Simulation summary

Task: estimate the MACE-MPA-0 (machine-learned potential) result for Sc2SbAs in R-3m.
Answer: B0 73 GPa

Task: estimate the DFT-LDA result for CuMn2InTe4 in I-42m.
Answer: net spin moment 0.00 μ_B/atom

Task: estimate the DSH result for Ac₂OH₄ in R3̄m, rhombohedral.
Answer: computed VBM–CBM gap 3.71 eV

Q: What does DFT (r2SCAN) give for CaYPd₄Si₂P₂ in P4mm, tetragonal (+3% uniaxial strain along [110])?
A: The cell volume per atom is 17.0 A^3/atom.

Task: estimate the N12 result for Zr₂ZnN (zirconium zinc nitride) in Cmcm, orthorhombic.
Answer: DOS near EF (about ±0.2 eV) 0.507 states/eV per atom

Q: What does hybrid DFT (HSE06) give for WRuCu intermetallic in I4mm, tetragonal (remark: doubtful: it includes the strain energy of another functional's geometry)?
A: The formation energy per atom is 0.21 eV per atom.

Q: What does sX-LDA give for RhSbS in Pmn2₁, orthorhombic (on the lattice of RhAsS)?
A: The computed VBM–CBM gap is 0.45 eV.

Q: What does DFT-LDA give for Sc3In5 in Cmmm?
A: The DOS near EF (about ±0.2 eV) is 0.604 states/eV per atom.

Task: estimate the SevenNet-l3i5 (machine-learned potential) result for LiRu3C in Pm-3m.
Answer: GH 41.57 GPa, VRH-averaged elastic modulus E 118.2 GPa, single-crystal elastic constant C11 425.5 GPa, single-crystal elastic constant C12 167.3 GPa, single-crystal elastic constant C44 14.66 GPa and Poisson's ratio (Hill) 0.422

Q: What does vdW-DF2 give for IrGe in Pnma (+5.4% shear strain between [100] and [001])?
A: The computed VBM–CBM gap is 0.00 eV.
In experiments on unstrained IrGe (B13, MnP type, Pnma), the band gap is 0 eV (a metal, no gap).

Task: estimate the rVV10 result for TiFe₂Sn intermetallic in P4/mmm, tetragonal.
Answer: B0 179 GPa

Task: estimate the DFT (PBEsol) result for V₄N (vanadium nitride) in Pm3̄m, cubic (+1% biaxial strain in the (110) plane, other dimensions held).
Answer: computed VBM–CBM gap 0.00 eV